Calculated properties

1. AgMn2InTe4 (I-42m), +1.5% biaxial strain in the (001) plane: PBEsol+U maximum spin magnetic moment on a single atom 4.554 Bohr magnetons
2. RbKCaSnO$_4$ (P2/m, no. 10), biaxially strained by +3% in the (001) plane: PBEsol+D3 ΔE vs. the undeformed cell 16.06 meV/atom, average in-plane normal stress (+ tensile, − compressive) 5.457 GPa
3. HfPdCuIn (F$\bar{4}$3m, no. 216): r²SCAN formation energy -0.49 eV atom⁻¹
4. AlGa3Se6 (Cm): LDA theoretical energy gap 1.77 eV
5. HfCoAl$_5$ (P4/mmm, no. 123): PBEsol theoretical energy gap 0.00 eV
6. Sb$_2$O$_2$Se (I4/mmm, no. 139): SevenNet-0 (machine-learned potential) incompressibility 78 GPa
7. ScZrCuZn (P4mm, no. 99), using the ScZrAuZn cell parameters: r²SCAN average DOS within approximately ±0.2 eV of the Fermi level 1.148 states/eV per atom, Fermi velocity averaged over the Fermi surface 2.033 10⁵ m/s, Drude plasma energy ħω_p averaged over directions 3.149 eV, in-plane Drude plasma frequency 2.986 eV, c-axis Drude plasma frequency 3.452 eV, ρ × λ (directional average) 13.25 10⁻¹⁶ Ω m²
8. Sr2Pd2Ag (Immm): HSE06 formation energy -0.62 eV atom⁻¹